DFT results

Q: What does PBEsol give for LiIr in P-6m2, hexagonal (remark: not checked against measurements)?
A: The ballistic conductance per area (across the (0001) plane) is 0.0750 ×10¹⁵ S/m², the ballistic conductance per area (across the (10-10) plane) is 1.17 ×10¹⁵ S/m², the ballistic conductance per area (across the (11-20) plane) is 1.23 ×10¹⁵ S/m², the ballistic conductance per area (across the (10-11) plane) is 1.04 ×10¹⁵ S/m² and the ballistic conductance per area (mean over all planes) is 0.947 ×10¹⁵ S/m².

Task: estimate the CCSD(T)//ωB97X-D3(BJ) result for the gas-phase abstraction RhCl3 + CH3 → RhCl2 + CH3Cl (remark: the same calculation in ωB97M-V missed its lab check on transition metals' reaction enthalpies; a ground state's spin is unsure; a large T1 diagnostic).
Answer: reaction enthalpy at 298 K -145.4 kJ/mol

Task: estimate the r²SCAN on r²SCAN+rVV10 geometries result for a C atom (in C4H12NSi; bonded to 3 H and C; one of 3 alike) of reacted SiH2(NHtBu)2 (split into C4H12NSi (on Hf and O) and C4H10N (on Hf)) on bare monoclinic-phase HfO2 (-111) substrate (coverage 0.76 × 10¹⁴ cm⁻²) (remark: other products may be lower).
Answer: Bader charge of C (ground state) -0.01 e, Bader charge of C (with the core hole, counting its charge) -1.10 e, adsorbate's gain of Bader electrons with the core hole (which overstates the charge transfer) 0.11 and range of the initial-state C 1s shifts over the like atoms (highest less lowest) 0.37 eV

Q: What does LAK on r²SCAN geometries give for Si-substituted GaAs (F-43m, 1.56% Si occupancy on the As site, 3.4×10²⁰ cm⁻³) (neutral dopants in a periodic supercell, undoped r2SCAN lattice parameters, without SOC) (remark: not checked against measurements)?
A: The dopant scattering potential for holes (rms matrix element times cell volume, between states 0.48 Å⁻¹ apart and 0.20 eV from the band edge) is 55 eV Å³.

Q: What does harmonic transition-state theory on RPBE//rev-vdW-DF2 give for the reaction CH3N(CH3)CH2CHN(CH3)CH3* + O* → CH3N(CH3)CHCHN(CH3)CH3* + OH* on Co(0001)?
A: The log10 of the forward rate constant in s⁻¹ (200 °C, per site at unit coverages) is 0.7, the log10 of the forward rate constant in s⁻¹ (300 °C, per site at unit coverages) is 2.9, the log10 of the forward rate constant in s⁻¹ (400 °C, per site at unit coverages) is 4.5 and the log10 of the backward rate constant in s⁻¹ (300 °C, per site at unit coverages) is 3.6.

Q: What does r²SCAN+rVV10 give for polar orthorhombic (Pca21) Hf0.5Zr0.5O2 with La on 6.25% of the cation sites and compensating vacancies on 1.56% of the O sites ((001) film at +1% biaxial strain, one quasi-random Hf15Zr15La2O63 cell)?
A: The effective coordination number of O is 3.3 and the mean bond length of O is 2.148 Å.

Q: What does DD-PBE0 on HSE06 geometries give for Sc on Si's site in diamond cubic Si in Fd-3m (charge 0, spin 1/2, about Cs symmetry, nucleus: Si with 4 Si at 2.35 to 2.36 Å, 3.39 Å from the atom with the most spin, mean of 3 alike) (remark: sensitive to the k-mesh)?
A: The net spin on the atom (in its Voronoi cell) is 0.032 electrons.

Q: What does RPBE//rev-vdW-DF2 give for the reaction 1/2 [RhCl(CO)2]2(g) + 1/6 B2H6(g) → Rh(s) + 1/3 BCl3(g) + 2 CO(g) + 1/2 H2(g) (remark: this method missed its lab check, putting depositions too far uphill)?
A: The electronic reaction energy is 1.28 eV, the reaction free energy with each gas at 1 bar (200 °C) is -0.30 eV, the reaction free energy with each gas at 1 bar (300 °C) is -0.59 eV and the reaction free energy with each gas at 1 bar (400 °C) is -0.87 eV.

Q: What does r²SCAN ΔSCF on r²SCAN+rVV10 geometries give for an N atom (bonded to H and 2 C) of gaseous pyrrole (in the isolated-molecule limit)?
A: The core-level N 1s binding energy (from the vacuum level, calibrated to one measured line) is 406.17 eV, the core-level N 1s binding-energy shift (relative to N bonded to 3 H in gaseous NH3) is 0.65 eV, the initial-state part of the N 1s shift (relative to N bonded to 3 H in gaseous NH3) is 1.88 eV and the final-state (screening) part of the N 1s shift (relative to N bonded to 3 H in gaseous NH3) is -1.23 eV.

Q: What does harmonic transition-state theory on r²SCAN+rVV10//rev-vdW-DF2 give for the reaction cyclo[CH(SiCl)CHCHCHCH]* → (Cp)* + SiCl* on Si-terminated MnP-type RhSi(011) (axes b < a < c) (remark: the same calculation in rev-vdW-DF2 missed its lab check on barriers)?
A: The log10 of the forward rate constant in s⁻¹ (200 °C) is 5.2, the log10 of the forward rate constant in s⁻¹ (300 °C) is 6.6, the log10 of the forward rate constant in s⁻¹ (400 °C) is 7.6 and the log10 of the backward rate constant in s⁻¹ (300 °C, per site at unit coverages) is 9.8.

Task: estimate the HSE06-D3(BJ)//r²SCAN+rVV10 result for the reaction Ru(chd)(CO)3 → Ru(chd)(CO)2* + CO (Ru(chd)(CO)3 = tricarbonyl(1,3-cyclohexadiene)ruthenium) at a full inhibitor layer of acetic acid (bound by AcOH + OH* → C2H3O2* + H2O; 3.4 per nm²) on amorphous SiO2 with 4.1 OH per 100 Å² of surface (simulation cell cross-section 1.45 nm²) (remark: not checked against measurements; one patch of a glass that a learned potential made; the slab has a lower form).
Answer: transition-state energy (relative to the separated reactants) 0.89 eV, activation barrier (from the adsorbed state) 1.64 eV, shift of the transition-state energy by the inhibitor (inhibited less uninhibited surface, each at its best site) 0.10 eV, reaction energy (from the separated reactants to the adsorbed products) 0.68 eV and reaction energy (from the separated reactants to the separated products) 0.97 eV

Q: What does LDA give for monoclinic (P21/c) Hf0.5Zr0.5O2 with Lu on 3.12% of the cation sites and Ta on 3.12% of the cation sites (stress-free, one quasi-random Hf15Zr15LuTaO64 cell)?
A: The mean static permittivity (at fixed strain) is 18.6, the lowest principal static permittivity (at fixed strain) is 15.1, the middle principal static permittivity (at fixed strain) is 19.4 and the highest principal static permittivity (at fixed strain) is 21.3.

Task: estimate the optB88-vdW//rev-vdW-DF2 result for CHCHCHCHC* decomposition to CHCHCHC* and CH* over the Si-terminated (210) facet of TiSi (lattice parameters ordered b < c < a) (remark: not checked against measurements).
Answer: reaction energy (each species adsorbed separately) 0.01 eV

Task: estimate the transition-state theory on r²SCAN+rVV10 result for the reaction [C2H3O2]* + MoCl5 → Cl* + [C2H3O2]MoCl4* at a full inhibitor layer of acetic acid (bound by AcOH → C2H3O2* + ½ H2; 7.6 per nm²), less one molecule per cell, on bare Ru(0001) (1.57 nm² cell, gas at 10 Pa) (remark: not checked against measurements; from a constrained structure, not a true saddle; the adsorbed precursor is ionized, so this holds only at about one per cell; the product can fall back, so it assumes a further step that takes 1 s; the top may be a constrained point on the way into the layer; with estimated vibrations).
Answer: log10 of the net rate per site in s⁻¹, ignoring competing reactions (250 °C) 4.1, log10 of the net rate per site in s⁻¹, ignoring competing reactions (400 °C) 3.5 and log10 of the net rate per site in s⁻¹, ignoring competing reactions (550 °C) 0.7

Task: estimate the r2SCAN result for an O atom (bonded to 1 In, 1 Ga and 2 Zn at 1.81 to 2.59 Å) in amorphous indium gallium zinc oxide with an atomic ratio of In:Ga:Zn = 1:1:4 (defect-free quenched configuration #2) (remark: such values missed their lab check; a learned potential made the glass).
Answer: quadrupole coupling C_Q of ¹⁷O 2.08 MHz and field-gradient asymmetry η 0.65

Q: What does r2SCAN give for an O vacancy holding two H in amorphous Ga-Zn oxide (Ga:Zn = 1:5) (mean over sites) (remark: a learned potential made the glass; not checked against measurements)?
A: The reaction energy per H of filling the vacancy from H2 gas (negative if favourable) (charge 0 when empty and 0 when filled, Fermi level at the conduction band minimum) is -0.06 eV and the reaction energy per H of filling the vacancy from H2 gas (negative if favourable) (charge +2 when empty and 0 when filled, Fermi level at the conduction band minimum) is -0.21 eV.

Q: What does RPBE//r²SCAN+rVV10 give for the reaction N-SiH2Cl* + NH2 → N-SiHCl* + NH3 (hydrogen abstraction by a radical; following N-H* + SiH2Cl2 → N-SiH2Cl* + HCl; the grafted Si is bonded to one NH of the surface) on β-Si3N4(0001) slab with 6.0 NH2 and 6.0 NH surface sites per nm² (slab area 1.50 nm² per cell) (remark: not checked against measurements)?
A: The reaction energy (from the separated reactants to the separated products) is -0.96 eV, the reaction energy (from the separated reactants to the adsorbed products, before desorption) is -0.96 eV and the desorption energy of the gaseous product is 0.01 eV.

Task: estimate the PBEsol on HSE06 geometries result for a substitutional C impurity at the Al site (C_Al) in corundum (aluminum(III) oxide) (q = +2, S = 1/2, approximately C1 symmetry).
Answer: net spin on all the Al atoms -0.01 electrons, net spin on all the C atoms 0.00 electrons and net spin on all the O atoms 1.01 electrons

Task: estimate the r2SCAN result for an O atom (neighbours Ga at 1.80 Å (which has 4 O), Ga at 1.82 Å (3 O), In at 2.16 Å (6 O); 2.61 Å from the defect) at an O vacancy holding one H (charge +1; as H on metal; the missing O was bonded to 1 In and 2 Ga; nearest metals Ga at 1.9 Å, Ga at 1.9 Å, In at 2.7 Å, Zn at 3.4 Å and In at 3.5 Å) in amorphous indium gallium zinc oxide with an atomic ratio of In:Ga:Zn = 1:3:2 (remark: not checked against measurements; a learned potential made the glass; without the cell's charged background, about 0.2 eV higher per unit of positive charge; with the core hole its sign may differ).
Answer: initial-state O 1s binding-energy shift (relative to its element's mean in the defect-free film) 0.19 eV and initial-state O 1s binding-energy shift (relative to the same atom without the defect) 0.29 eV

Task: estimate the ωB97M-V/C-PCM//B3LYP-D4 result for the aqueous reaction with reactants HCl and InCl2(AsH2)(H2O) and products AsH3 and InCl3(H2O) (purely implicit solvation in pure water, undissociated molecules at 1 M) (remark: checked against only a few measurements).
Answer: Gibbs energy of reaction at 25 °C -29.4 kJ/mol

Q: What does rev-vdW-DF2 give for H2S(ads) on clean Re(0001) (undissociated, 0.95 molecules/nm²) (remark: the same calculation in r2SCAN+rVV10 missed its lab check; at best metastable, as a reacted form is lower in r2SCAN+rVV10)?
A: The adsorption energy (negative if bound) is -1.08 eV.

Task: estimate the rev-vdW-DF2 result for Al(CH3)2Cl on the (111) surface of nickel (remark: a bond is so stretched that an adsorbate may be little more than its pieces; a pose with a barely broken bond is lower; some starts fell apart, so it may be short-lived).
Answer: zero-point energy change on adsorption -0.01 eV, net Bader charge on the adsorbate 0.34 e, work function change on adsorption (one adsorbate per 0.85 nm²) -0.61 eV and highest harmonic wavenumber of the adsorbate 3022 cm-1

Task: estimate the HSE06 result for Ga-substituted wurtzite Al0.75Sc0.25N (50% cation-site substitution) (zero pressure, one Ga24Sc12Al12N48 SQS) (remark: this method missed its lab check).
Answer: calculated band gap (counting any defect levels) 4.08 eV

Task: estimate the ωB97M-V//ωB97X-D3(BJ) result for gaseous ZnEt(OMe) (name: ethyl(methoxo)zinc).
Answer: O 2p share of the orbital emptied by vertical ionization 78 %, H 1s share of the orbital emptied by vertical ionization 13 %, C 2p share of the orbital emptied by vertical ionization 4 % and root-mean-square radius of the orbital emptied by vertical ionization 1.3 Å

Task: estimate the rev-vdW-DF2 result for AlF2I adsorbed on Al-terminated Al3Ta(110).
Answer: zero-point energy change on adsorption 0.01 eV, net Bader charge on the adsorbate -0.95 e, work function change on adsorption (one adsorbate per 1.4 nm²) 0.45 eV and highest harmonic wavenumber of the adsorbate 504 cm-1

Task: estimate the DD-RSH-CAM result for Cl at an interstitial site (Cl_i) in magnesium aluminium oxide spinel in Fd-3m, cubic.
Answer: distance from the Cl atom to its nearest neighbour, O (charge +3) 1.51 Å and distance from the Cl atom to its nearest neighbour, O (charge +1) 1.58 Å

Task: estimate the HSE06 on r²SCAN geometries result for β-Ga2O3 (C2/m) with Sc on 4.17% of the Ga sites (1.6×10²¹ cm⁻³) (periodic array of neutral dopants, site beside 6 O, at the undoped r2SCAN lattice, site symmetry m, no spin-orbit coupling) (remark: not checked against measurements).
Answer: shift of the valence band edge on doping (aligned at the host's cores) -0.015 eV, spectral weight kept by the valence band edge 99 %, share of the valence band edge on Sc 0.1 %, shift of the conduction band edge on doping (aligned at the host's cores) 0.140 eV, spectral weight kept by the conduction band edge 97 % and share of the conduction band edge on Sc 0.7 %

Task: estimate the RPBE//rev-vdW-DF2 result for CH3CHCH2* → CH2CHCH2* + H* on Ir(211) (remark: not checked against measurements).
Answer: reaction energy (each species adsorbed separately) -0.71 eV

Q: What does PBEsol on r²SCAN geometries give for W migration by the vacancy mechanism in NiSi in Pnma (on Ni's site, paired with a vacancy of Ni, axes b < a < c, rich limits set by the pure elements or spontaneous vacancies, ignoring other compounds) (remark: the same calculation in r2SCAN missed its lab check; diffusion in real samples may be far faster)?
A: The activation energy of diffusion with equilibrium vacancies (Ni-rich) is 3.96 eV and the activation energy of diffusion with equilibrium vacancies (Si-rich) is 2.78 eV.

Task: estimate the rev-vdW-DF2 result for the reaction MoH2(EtCp)2* → MoH2(cyclo[C(CH2CH2)CHCHCHCH])(EtCp)* + H* on Mo(110) (remark: this method missed its lab check; it probably has a faster way to split).
Answer: activation barrier from the adsorbed reactant 0.70 eV and energy of the transition state relative to the gas-phase reactant -4.07 eV

Task: estimate the r²SCAN-D4//ωB97X-D3(BJ) result for the electron-induced loss of a singly charged chlorine cation from gas-phase BFCl leaving neutral BF and 2 free electrons (remark: not checked against measurements).
Answer: thermochemical threshold energy at 0 K 16.33 eV

Task: estimate the PBEsol on HSE06 geometries result for a vacancy of Si next to interstitial H in Si2N2O in Cmc21 (charge -2, spin 1/2, about C1 symmetry, nucleus: Si with 1 O at 1.63 Å and 3 N at 1.70 to 1.75 Å, 1.7 Å from the atom with the most spin).
Answer: net spin on the atom (in its Voronoi cell) 0.017 electrons